DFT-PBE predicts that a (010)-oriented film of calcium fluoride (about 7 Å thick) has an ionization potential of 7.95 eV. MS2 gives a 2D slab of InGaTe2 (remark: doubtful) an ionization potential of 5.59 eV. DFT (LDA) predicts that the brookite titania(010) surface in No. 61 (4.6 Å film) has an ionization potential of 8.44 eV. In experiments on TiO2 (phase not stated), the ionisation energy is 7.3 eV. DFT-PBEsol gives the SnHfS3(010) surface in No. 62 (3.7 Å film) an ionization potential of 6.13 eV. DFT (LDA) predicts that the LaSO(110) surface in No. 64 (5.4 Å film) has an ionization potential of 4.01 eV. DFT-PBE gives the (10-10) surface of wurtzite AlN in P63mc (16.2 Å film) an ionization potential of 5.61 eV. Experimentally, AlN (P63mc) has an ionisation energy of 9.5 eV (air-exposed epitaxial film, unchanged after sputter and anneal, synchrotron ARUPS). DFT-PBE gives the zinc blende gallium(III) nitride(110) surface (9.6 Å film) an ionization potential of 5.76 eV. In experiments on GaN (P63mc), the ionisation energy is 7.5 eV (p-type; sum of electron affinity and band gap). DFT-PBE predicts that the ScAlN2(11-20) surface in No. 160 (8.2 Å film) has an ionization potential of 4.16 eV. DFT (LDA) gives the yttrium(III) oxide(0001) surface in No. 167 (7.6 Å film) an ionization potential of 4.19 eV. DFT (LDA) gives the (010) surface of GeSe2O6 in P21/c (7.0 Å film) an ionization potential of 7.75 eV. DFT-PBEsol predicts that the LaBiOSe2(101) surface in No. 129 (7.9 Å film) has an ionization potential of 4.24 eV. RPBE predicts that a 2D slab of AlFeP2S6 has an ionization potential of 4.33 eV. DFT-PBEsol predicts that a sheet of Ge4Se3Te (remark: doubtful: the k-mesh, or the interpolation on it, may be too coarse) has an ionization potential of 4.23 eV. DFT-PBEsol gives the (11-20) surface of In2AlAs2Sb in P3m1 (4.3 Å film) an ionization potential of 5.15 eV. PBE+D3(BJ) predicts that a 2D slab of GeSb2S2Te2 (remark: doubtful) has an ionization potential of 5.20 eV. DFT-r2SCAN predicts that a 2D slab of MoSeTe in No. 186 (1 layer) (remark: doubtful) has an ionization potential of 5.72 eV.